At the r²SCAN with a full core hole level, an O atom (of a hydroxyl; neighbours Ga at 1.85 Å (which has 4 O), Ga at 2.14 Å (5 O); H at 0.992 Å; 0.99 Å from the defect) at interstitial H (charge +1; as a hydroxyl; nearest metals Ga at 2.3 Å, Ga at 2.6 Å, In at 2.8 Å, In at 3.1 Å and In at 3.1 Å) in a-InGaZnO<sub>4</sub> (cooling rate 3 K/ps) (1 eV broadening, energy scale calibrated to ZnO's measured peak) (remark: not checked against measurements; a learned potential made the glass) shows an O K-edge XAS peak cross-section (1st of 2 peaks) of 1.28 Mb and a X-ray absorption cross-section σ at the 2nd of 2 O K-edge peaks of 1.21 Mb.